Task: estimate the r2SCAN+rVV10//rev-vdW-DF2 result for the reaction AlH2(iPr-amd)* → AlH(iPr-amd)* + H* on Al/Ni-terminated NiAl(110) (iPr-amd: N,N'-diisopropylacetamidinate) (remark: the same calculation in rev-vdW-DF2 missed its lab check).
Answer: activation energy from the adsorbed reactant 0.05 eV and energy of the activated complex relative to the reactant in the gas phase -2.69 eV

Task: estimate the DFT-LDA result for polar orthorhombic (Pca21) HfO₂ with Te on 3.12% of the cation sites (stress-free, one quasi-random Hf31TeO64 cell).
Answer: mean static dielectric constant at fixed strain 22.0, low-frequency dielectric constant along [100], the long axis, at constant strain 20.2, εb at fixed strain (static) 24.3 and ε33^S (static, polar axis c) 21.4

Task: estimate the transition-state theory on HSE06-D3(BJ)//r2SCAN+rVV10 result for bis(tert-butylimido)bis(dimethylamido)molybdenum adsorbed on amorphous Al2O3 with 7.2 OH per nm² (2.22 nm² cell) (remark: not checked against measurements; includes a surface proton's move; one patch of a glass that a learned potential made; the slab has a lower form).
Answer: activation energy for molecular desorption from the Arrhenius equation at 250 °C 1.69 eV, log10 of the rate coefficient for molecular desorption in s⁻¹ at 150 °C 4.5, log10 of the rate coefficient for molecular desorption in s⁻¹ at 250 °C 8.3, log10 of the rate coefficient for molecular desorption in s⁻¹ at 350 °C 10.9 and log10 of the rate coefficient for molecular desorption in s⁻¹ at 450 °C 12.8

Task: estimate the rev-vdW-DF2 result for the surface reaction Al(CH₃CH(CH₂)CH₃)2(Me-amd)(ads) → Al(CH₃CH(CH₂)CH₃)2(ads) + Me-amd(ads) on IrAl(110) with Al/Ir termination (Me-amd: N,N'-dimethylacetamidinate) (remark: this method puts whole depositions too far uphill).
Answer: reaction energy E_rxn, non-interacting separate adsorbates -0.19 eV